First-principles data

PBE+D3(BJ) gives the neutral point defect $\mathrm{Vac_{O}}$ (site 3 of 3) in a sheet of H$_{2}$Al$_{2}$SO$_{3}$ (32-atom cell, from the pure elements) (remark: doubtful: it includes the strain energy of another functional's geometry) a formation enthalpy of 4.4 eV.
PET-OMat-S (machine-learned potential) predicts that the neutral point defect $\mathrm{Vac_{Li}}$ in NaTl-type LiGa (32-atom cell, Li-rich) has a formation enthalpy of 0.1 eV.
PBE gives the neutral point defect $\mathrm{As_{Sb}}$ in In$_{3}$AsSb$_{2}$ (space group Cm, no. 8) (under +2.25% of biaxial strain in the (001) plane, 30-atom cell, from the pure elements) (remark: doubtful: it includes the strain energy of another functional's geometry) a formation enthalpy of -0.3 eV.
Measurements on V (bcc, Im-3m) find a vacancy formation energy of 2.2 eV. PBE predicts that the neutral point defect $\mathrm{Va_{V}}$ in vanadium (V) (space group Im$\bar{3}$m, no. 229) (32-atom cell, from the pure elements) (remark: doubtful: it includes the strain energy of another functional's geometry) has a formation enthalpy of 2.2 eV.
PET-OMat-S (machine-learned potential) gives the neutral point defect $\mathrm{Vac_{As}}$ in In$_{4}$AsN$_{3}$ (space group P$\bar{4}$3m, no. 215) (32-atom cell, from the pure elements) a formation enthalpy of 0.5 eV.
rVV10 predicts that the neutral point defect $\mathrm{Vac_{O}}$ (site 2 of 2) in HfZrSi$_{2}$O$_{8}$ (space group I$\bar{4}$m2, no. 119) (36-atom cell, from the pure elements) (remark: doubtful: it includes the strain energy of another functional's geometry) has a formation enthalpy of 5.7 eV.
MACE-MPA-0 (machine-learned potential) predicts that a neutral S interstitial in Pb2SnS2Te (space group P3m1) (24-atom cell, from the pure elements) has a formation enthalpy of 1.2 eV.
r2SCAN predicts that the neutral point defect $\mathrm{Vac_{Cl}}$ in alpha-cesium chloride (32-atom cell, Cl-rich) (remark: doubtful: it includes the strain energy of another functional's geometry) has a formation enthalpy of 4.9 eV.
SevenNet-0+D3(BJ) (machine-learned potential) predicts that the point defect N_{Li}⁰ in rhombohedral lithium nitrate (space group R-3c) (40-atom cell, chemical potentials of the pure elements) has a formation enthalpy of 9.5 eV.
PBE predicts that the neutral point defect $\mathrm{Vac_{Ga}}$ in LaYAlGaO$_{6}$ (space group R3, no. 146) (40-atom cell, from the pure elements) has a formation enthalpy of 8.5 eV.
PBEsol gives the neutral point defect $\mathrm{Vac_{P}}$ (site 1 of 3) in In$_{5}$GaP$_{6}$ (space group P$\bar{4}$m2, no. 115) (24-atom cell, from the pure elements) a formation enthalpy of 2.6 eV.
PBE gives the neutral point defect $\mathrm{N_{i}}$ in ordered Hf$_{0.5}$Zr$_{0.5}$N (space group P4/mmm, no. 123) (32-atom cell, from the pure elements) a formation enthalpy of 2.9 eV.
MACE-MPA-0+D3(BJ) (machine-learned potential) gives the neutral point defect $\mathrm{Vac_{Bi}}$ in yttrium platinum bismuthide (YPtBi) (space group F$\bar{4}$3m, no. 216) (24-atom cell, from the pure elements) a formation enthalpy of 3.4 eV.
r2SCAN predicts that the neutral point defect $\mathrm{Vac_{Al}}$ (next to 4 Cu and 4 Ni) in NiCu$_{2}$Al$_{3}$ (space group P2/m, no. 10) (24-atom cell, from the pure elements) has a formation enthalpy of 1.7 eV.
RPBE predicts that the neutral point defect $\mathrm{Vac_{Na}}$ (site 4 of 4) in Na$_{6}$Cl$_{5}$Br (space group P2/m, no. 10) (24-atom cell, from the pure elements) (remark: doubtful: it includes the strain energy of another functional's geometry) has a formation enthalpy of 4.4 eV.
r2SCAN predicts that a neutral As interstitial in GaAs (space group I-4m2) (under -3% of biaxial strain in the (001) plane, 32-atom cell, As-rich) (remark: doubtful: it includes the strain energy of another functional's geometry) has a formation enthalpy of 4.4 eV.
r2SCAN gives the neutral point defect $\mathrm{Vac_{Th}}$ in YTh$_{3}$ (space group Pm$\bar{3}$m, no. 221) (32-atom cell, Th-rich) a formation enthalpy of 2.0 eV.
TPSS predicts that a neutral V vacancy in C15 TaV2 (space group Fd-3m) (24-atom cell, Ta-rich) (remark: doubtful: it includes the strain energy of another functional's geometry) has a formation enthalpy of 2.8 eV.
r2SCAN predicts that the neutral point defect $\mathrm{Sn_{Ge}}$ (site 4 of 4) in SnSi$_{5}$Ge$_{6}$ (space group Pmm2, no. 25) (24-atom cell, from the pure elements) (remark: doubtful: it includes the strain energy of another functional's geometry) has a formation enthalpy of 0.5 eV.
SevenNet-l3i5 (machine-learned potential) predicts that a neutral Zr interstitial in Zr2N2S (space group P63/mmc) (40-atom cell, from the pure elements) has a formation enthalpy of 3.6 eV.
r2SCAN+D3(BJ) gives the neutral point defect $\mathrm{Vac_{Hf}}$ in hafnium pentatelluride (HfTe$_{5}$) (space group Cmcm, no. 63) (36-atom cell, Te-rich) a formation enthalpy of 1.6 eV.
rVV10 predicts that the neutral point defect $\mathrm{Se_{Sb}}$ (site 3 of 3) in GeBiSb$_{3}$Se$_{7}$ (space group P3m1, no. 156) (36-atom cell, from the pure elements) has a formation enthalpy of 1.5 eV.
SevenNet-0+D3(BJ) (machine-learned potential) gives the neutral point defect $\mathrm{Vac_{O}}$ in silver nitrite (AgNO$_{2}$) (space group Imm2, no. 44) (32-atom cell, from the pure elements) a formation enthalpy of 2.4 eV.
PBEsol predicts that a neutral Zn-on-Hg antisite in Zn2HgSeTe2 (space group P3m1) (24-atom cell, from the pure elements) has a formation enthalpy of -0.8 eV.
PBE predicts that the neutral point defect $\mathrm{Vac_{Ga}}$ in In$_{2}$GaAlN$_{4}$ (space group Pm, no. 6) (32-atom cell, from the pure elements) has a formation enthalpy of 6.4 eV.
PBEsol predicts that the neutral point defect $\mathrm{In_{Cu}}$ in CuInSnO$_{4}$ (space group Imma, no. 74) (28-atom cell, from the pure elements) has a formation enthalpy of -1.6 eV.
rev-vdW-DF2 gives the neutral point defect $\mathrm{Mo_{Se}}$ in ordered MoS$_{1.5}$Se$_{0.5}$ (space group P$\bar{6}$m2, no. 187) (36-atom cell, from the pure elements) a formation enthalpy of 4.5 eV.
PBEsol predicts that the neutral point defect $\mathrm{Vac_{Si}}$ (site 2 of 4) in ordered W$_{0.25}$Mo$_{0.75}$Si$_{2}$ (space group C2/m, no. 12) (36-atom cell, from the pure elements) has a formation enthalpy of 3.2 eV.
WC predicts that a neutral Ga vacancy (3-fold site) in Ga3AsN2 (space group Cmc21) (36-atom cell, from the pure elements) (remark: doubtful: it includes the strain energy of another functional's geometry) has a formation enthalpy of 4.8 eV.
PBEsol gives the neutral point defect $\mathrm{Vac_{Mg}}$ (site 3 of 3) in ordered Mg$_{0.375}$Zn$_{0.625}$O (space group P3m1, no. 156) (48-atom cell, from the pure elements) a formation enthalpy of 8.5 eV.
MACE-MPA-0 (machine-learned potential) gives a neutral Al vacancy in CuAu-ordered InAlAs2 (space group P-4m2) (under -2.4% of biaxial strain in the (001) plane, 32-atom cell, from the pure elements) a formation enthalpy of 2.6 eV.
LDA predicts that the neutral point defect $\mathrm{Vac_{N}}$ (next to 5 Hf and 1 Ti) in ordered Hf$_{0.75}$Ti$_{0.25}$N (space group Pmm2, no. 25) (32-atom cell, from the pure elements) (remark: doubtful: it includes the strain energy of another functional's geometry) has a formation enthalpy of 4.7 eV.